Simulation summary

- SrPb2O2Se (P21/m, #11): r2SCAN meta-GGA highest phonon frequency 546 cm-1, highest longitudinal phonon frequency at gamma 546 cm-1, mean phonon frequency 186 cm-1, Debye temperature of the mean phonon frequency 357 K, widest phonon gap 50 cm-1, zero point energy 34.6 meV/atom
- Ag2CdSnSeS3 (Cm, #8): HSE06 with spin–orbit coupling undoped Seebeck coefficient with scattering by density of states (600 K) -948 μV/K, undoped Seebeck coefficient with scattering by density of states (900 K) -626 μV/K
- LaCoNiAs2 (P4/nmm, #129): r2SCAN meta-GGA highest phonon energy 35 meV
- In5As3S3 (Pmm2, #25): r2SCAN+rVV10 and r2SCAN largest longitudinal e 0.22 C/m², largest longitudinal d 7.7 pC/N, largest shear d 19.5 pC/N, size of hydrostatic d 0.3 pC/N, largest longitudinal g 76.5 mV m/N, largest thickness coupling k2 0.7 %
- LaSiF7 (P21/c, #14), temperature: 300 K: r2SCAN meta-GGA frequency below which heat is carried (50%) 44 cm-1, frequency below which heat is carried (90%) 251 cm-1
- CsAs4F13 (I-4): r2SCAN meta-GGA vibrational free energy (50 K) 46 meV/atom, vibrational free energy (100 K) 41 meV/atom, vibrational free energy (200 K) 22 meV/atom, vibrational free energy (298 K) -7 meV/atom, vibrational free energy (600 K) -135 meV/atom, vibrational free energy (1000 K) -361 meV/atom
- SrBiBS4 (C2/m, #12), hole carriers: r2SCAN with spin–orbit coupling highest power factor over relaxation time (300 K) 5.6 ×10¹⁰ W/(m K² s), highest power factor over relaxation time (600 K) 13 ×10¹⁰ W/(m K² s), highest power factor over relaxation time (900 K) 18 ×10¹⁰ W/(m K² s)
- Li2Ag3PuO6 (C2/m), at 300 K: r2SCAN meta-GGA lattice thermal conductivity 5.7 W/(m K), isotopically pure lattice thermal conductivity 5.7 W/(m K), lattice thermal conductivity in 100 nm grains 3.7 W/(m K), lattice thermal diffusivity 2.1 mm²/s, isochoric heat capacity 2.65 MJ/(m³ K), heat capacity weighted anharmonic linewidth percent of frequency 4.4